Simulation summary

transition-state theory on ωB97M-V//r2SCAN+rVV10 run on amorphous SiO2 with 4.1×10¹⁴ OH/cm², reaction O-[C4H12NSi]* + HfCl4 → O-HfCl3* + [C4H12NSi]Cl at a full inhibitor layer of bis(dimethylamino)dimethylsilane (bound by SiMe2(NMe2)2 + H* → SiC4H12N* + C2H7N; 2.1 per nm²), less one molecule per cell,, 1.45 nm² surface unit cell, gas-phase pressure of 10 Pa (remark: not checked against measurements; one patch of a glass that a learned potential made; the reference layer relaxed to a lower form; the slab has a lower form; with estimated vibrations) finished: log10 of the net rate per site in s⁻¹ at 150 °C, ignoring competing reactions = -10.9, log10 of the net rate per site in s⁻¹ at 250 °C, ignoring competing reactions = -6.8, log10 of the net rate per site in s⁻¹ at 350 °C, ignoring competing reactions = -5.7
transition-state theory on optB88-vdW//r2SCAN+rVV10 run on bare Cu(111) surface, reaction RuO4 → RuO3* + O* at a full inhibitor layer of butylphosphonic acid (bound by BuPO3H2 → PC4H10O3* + ½ H2; 5.4 per nm²), 1.48 nm² surface unit cell, gas-phase pressure of 10 Pa (remark: not checked against measurements; a higher saddle may lie on the way; from a constrained structure, not a true saddle; the adsorbed precursor is ionized, so this holds only at about one per cell; the inhibitors move aside, over an unknown barrier; the product can fall back, so it assumes a further step that takes 1 s; with estimated vibrations) finished: log10 of the net rate per site in s⁻¹ at 150 °C, ignoring competing reactions = -29.8, log10 of the net rate per site in s⁻¹ at 250 °C, ignoring competing reactions = -26.5, log10 of the net rate per site in s⁻¹ at 350 °C, ignoring competing reactions = -24.2
transition-state theory on optB88-vdW//r2SCAN+rVV10 run on clean TiN(100) surface, reaction C4H9S* → C4H9* + S* at a full inhibitor layer of butanethiol (bound by BuSH → C4H9S* + ½ H2; 5.6 per nm²), surface cell area 1.78 nm² (remark: r2SCAN+rVV10 missed its lab check on layers' densities and losses; the loss may only thin the layer; the product can fall back, so it assumes a further step that takes 1 s; the products may lie far above their lowest places) finished: log10 of the net rate per site in s⁻¹ at 150 °C, ignoring competing reactions = -25.5, log10 of the net rate per site in s⁻¹ at 250 °C, ignoring competing reactions = -20.6, log10 of the net rate per site in s⁻¹ at 350 °C, ignoring competing reactions = -17.2, log10 of the net rate per site in s⁻¹ at 450 °C, ignoring competing reactions = -14.8
transition-state theory on HSE06-D3(BJ)//r2SCAN+rVV10 run on amorphous Al2O3 with 7.2×10¹⁴ OH/cm², reaction O-H* + Ru(tmm)(CO)3 → O-Ru(CO)3(tmm·H)* (Ru(tmm)(CO)3 = tricarbonyl(trimethylenemethane)ruthenium) at a full inhibitor layer of aniline (bound by aniline + OH* → C6H6N* + H2O; 4.5 per nm²), less one molecule per cell,, 1.11 nm² surface unit cell, gas-phase pressure of 10 Pa (remark: not checked against measurements; a surface atom is drawn up, over an unknown barrier; from a constrained structure, not a true saddle; one patch of a glass that a learned potential made; the final products' energy is unknown; the slab has a lower form; with estimated vibrations) finished: log10 of the net rate per site in s⁻¹ at 150 °C, ignoring competing reactions = -42.2, log10 of the net rate per site in s⁻¹ at 250 °C, ignoring competing reactions = -34.5, log10 of the net rate per site in s⁻¹ at 350 °C, ignoring competing reactions = -29.2